Computed values

Crystal	Symmetry	Functional	Result
triclinic C30H22Cl2CuN2O12	P-1	r2SCAN+rVV10	mean Bader charge on nitrogen atoms -1.18 e; mean Bader charge on hydrogen atoms 0.16 e; mean Bader charge on copper atoms 1.19 e; mean Bader charge on carbon atoms 0.14 e; mean Bader charge on oxygen atoms -1.09 e; mean Bader charge on chlorine atoms 3.30 e
tetragonal Ag2CuSiTe4	I-4	r2SCAN+rVV10	tellurium electric field gradient (Vzz) 38.4 ×10²¹ V/m²; asymmetry parameter of the electric field gradient at Te 0.07
monoclinic Sc2WC2	C2/c	r²SCAN	CIELAB lightness L* 67; colour parameter a* 8; b* 2; chroma C* 8
Fe2F5·2H2O	C2/c	r2SCAN+U	Pugh's ratio B/G 2.05; longitudinal sound velocity 5.69 km s⁻¹; transverse speed of sound 3.09 km s⁻¹; mean sound velocity vm 3.45 km s⁻¹; Debye temperature (ΘD) 471 K; κ_min 1.4 W m-1 K-1
cubic K4NaCd3F12	Im-3m	HSE06	computed band gap in one spin channel 6.24 eV
triclinic C15H12N4OS	P-1	r2SCAN+rVV10	magnitude of CQ(S) 33.0 MHz; highest nuclear quadrupole resonance frequency of sulfur 18.6 MHz
Ti3Nb3Si4	Amm2	r²SCAN	elastic modulus c44 131 GPa; elastic modulus c55 143 GPa; elastic modulus c66 146 GPa
triclinic (P3N5H5Cl4)(P2O2NCl4)	P-1	r2SCAN+rVV10	distance to the convex hull 48 meV per atom; cohesive energy 3.71 eV per atom; mass per unit volume 2.03 g/cm^3